DFT results

r²SCAN+rVV10//rev-vdW-DF2 predicts that the reaction Ru(dmbd)(CO)3* + O* → Ru(CO)3* + CH3C(CH2)C(CH3)CH2O* on Ru(10-15) precovered with 5.9 O per nm² (1.69 nm² cell, dmbd: 2,3-dimethylbutadiene) (remark: the same calculation in rev-vdW-DF2 missed its lab check on clean surfaces' barriers; the layer rearranges into a higher form than its reference, and a lower one may exist; the search may have missed a lower arrangement of the layer; only an estimate, as no saddle converged) has a ΔE‡ from the separately adsorbed reactants of 2.45 eV.

rev-vdW-DF2 gives the reaction Rh(acac)(cod)* + O* → Rh(cyclo[CCH2CH2CHCHCH2CH2CH])(acac)* + OH* on Rh(100) (acac: acetylacetonate, cod: 1,5-cyclooctadiene) (remark: this method missed its lab check) a ΔE‡ from the separately adsorbed reactants of 0.46 eV.

r²SCAN+rVV10//rev-vdW-DF2 gives AlF* + H* -> Al* + HF* on RuAl(110) (Al/Ru termination) (remark: the same calculation in rev-vdW-DF2 missed its lab check; the slab's lower magnetic state isn't used) a ΔE‡ from the separately adsorbed reactants of 2.53 eV.

RPBE//rev-vdW-DF2 predicts that the reaction MoO2I2* + Al* → MoO2I* + AlI* on Mo(110) precovered with 14.3 Al per nm² (1.12 nm² cell) (remark: it may split as it lands; only an estimate, as no saddle converged) has a ΔE‡ from the separately adsorbed reactants of 0.49 eV.

rev-vdW-DF2 predicts that the reaction Al(CH$_{3}$)$_{2}$* + NiCl$_{2}$* → Al(CH$_{3}$)$_{2}$Cl* + NiCl* on the Al-terminated NiAl(100) surface (remark: this method missed its lab check; close to its periodic image, so may depend on the cell's size; further bonds break past the saddle) has a ΔE‡ from the separately adsorbed reactants of 0.43 eV.

rev-vdW-DF2 predicts that the reaction Co(tmeda)Cl2* + O* → Co(CH3N(CH3)CH2CHN(CH3)CH3)Cl2* + OH* on Co(0001) (tmeda: tetramethylethylenediamine) (remark: this method missed its lab check; a bond is so stretched that an adsorbate may be little more than its pieces; the barrier may be far too high, as the path may not begin at the reactant's lowest pose; further bonds break past the saddle) has a ΔE‡ from the separately adsorbed reactants of 2.70 eV.

RPBE//rev-vdW-DF2 predicts that the reaction Hf(MeCp)2* + H* → Hf(MeCp)* + MeCpH* on Si-terminated HfSi(210) (axes b < c < a) (MeCpH: 1-methylcyclopentadiene) (remark: a lower minimum lies just before the saddle; only an estimate, as no saddle converged) has a ΔE‡ from the separately adsorbed reactants of 0.27 eV.

rev-vdW-DF2 predicts that Ni(tmeda)Cl$_{2}$* + Al(CH$_{3}$)$_{2}$Cl* → Ni(tmeda)Cl* + Al(CH$_{3}$)$_{2}$Cl$_{2}$* on Ni$_{2}$Al$_{3}$(10$\bar{1}$1) (Al-terminated) (tmeda: tetramethylethylenediamine) (remark: this method missed its lab check; only an estimate, as no saddle converged; further bonds break past the saddle) has a ΔE‡ from the separately adsorbed reactants of 0.38 eV.

r²SCAN+rVV10//rev-vdW-DF2 predicts that the reaction Zr(N(CH3)2)* + H* → Zr* + HN(CH3)2* on Al-terminated D023-ZrAl3(110) (remark: the same calculation in rev-vdW-DF2 missed its lab check) has a ΔE‡ from the separately adsorbed reactants of 2.22 eV.

RPBE//rev-vdW-DF2 gives the step Si$_{2}$H$_{6}$* + Cl* → SiH$_{3}$SiH$_{2}$* + HCl* on Si-terminated Mo$_{3}$Si(110) at a pre-existing Cl coverage of 8.9 per nm² (lateral cell area: 1.35 nm²) (remark: an adsorbed state may be short-lived; the layer rearranges into a higher form than its reference, and a lower one may exist; the barrier may be too high, as the path starts above the reactants' lowest state; the surface itself rearranges) a ΔE‡ from the separately adsorbed reactants of 2.63 eV.

optB88-vdW//rev-vdW-DF2 gives the reaction Al(N(CH3)2)3* + CoCl2* → Al(N(CH3)2)3Cl* + CoCl* on Al/Co-terminated CoAl(110) (remark: the same calculation in rev-vdW-DF2 missed its lab check; the program warned about an electronic state; the barrier may be far too high, as the path may not begin at the reactant's lowest pose) a ΔE‡ from the separately adsorbed reactants of 0.84 eV.

optB88-vdW//rev-vdW-DF2 gives the reaction MoI4* + Si* → MoI3* + SiI* on Mo/Si-terminated tetragonal MoSi2(110) (remark: the same calculation in rev-vdW-DF2 missed its lab check) a ΔE‡ from the separately adsorbed reactants of 1.17 eV.

rev-vdW-DF2 gives *Ti(CH₃)Cl₃ + *AlCl₃ → *Ti(CH₃)Cl₂ + *AlCl₄ on Al-terminated Al₃Ti(110) (remark: this method missed its lab check; further bonds break past the saddle) a ΔE‡ from the separately adsorbed reactants of 0.83 eV.

RPBE//rev-vdW-DF2 predicts that the reaction CCHCH$_{2}$CHCCH$_{2}$CH$_{2}$CO* + O* → CCHCH$_{2}$CHCCHCH$_{2}$CO* + OH* on the Pt(111) surface has a ΔE‡ from the separately adsorbed reactants of 1.55 eV.

r²SCAN+rVV10//rev-vdW-DF2 predicts that the reaction SiH4* + Cl* → SiH3* + HCl* on Si-terminated NiSi2(111) precovered with 9.5 Cl per nm² (1.15 nm² cell) (remark: the same calculation in rev-vdW-DF2 missed its lab check on clean surfaces' barriers; the surface itself rearranges; the barrier may be too high, as the path starts above the reactants' lowest state; the layer rearranges into a higher form than its reference, and a lower one may exist) has a ΔE‡ from the separately adsorbed reactants of 3.03 eV.

rev-vdW-DF2 predicts that the step SiH$_{4}$* + I* → SiH$_{3}$* + HI* on Si-terminated TaSi$_{2}$(10$\bar{1}$2) at a pre-existing I coverage of 6.5 per nm² (lateral cell area: 1.53 nm²) (remark: this method missed its lab check on clean surfaces' barriers; the surface itself rearranges; an adsorbed state may be short-lived; the barrier may be far too high, as the path may not begin at the reactant's lowest pose; the search may have missed a lower arrangement of the layer) has a ΔE‡ from the separately adsorbed reactants of 1.43 eV.